1. a-InGaZnO4 (cooling rate 3 K/ps), O atom (bonded to 2 In, 1 Ga and 1 Zn; 3.30 Å from the defect) at an O vacancy (charge 0; the missing O was bonded to 1 In, 1 Ga and 1 Zn; nearest metals In at 1.7 Å, Zn at 2.0 Å, Ga at 2.1 Å, Zn at 2.8 Å and Ga at 3.1 Å): r2SCAN meta-GGA (remark: such values missed their lab check; a learned potential made the glass; it may ionize in a larger cell) nuclear quadrupole coupling constant C_Q of ¹⁷O -3.12 MHz, η (EFG) 0.50